- Ba$_{2}$PbSbO$_{6}$ (space group Fm$\bar{3}$m, #225): r2SCAN, for the best-conducting or the mean polarisation photon energy for an interband contribution of 1 to the imaginary permittivity (light polarized along the best-conducting direction or polarization-averaged) 2.69 eV, energy of the lowest-lying plasmon mode for the most conducting or the mean polarization 1.34 eV
- Li$_{2}$BC (space group P$\bar{6}$m2, #187): r2SCAN+rVV10, for the best-conducting or the mean polarisation photon energy for an interband contribution of 1 to the imaginary permittivity (light polarized along the best-conducting direction or polarization-averaged) 1.79 eV, energy of the lowest-lying plasmon mode for the most conducting or the mean polarization 5.55 eV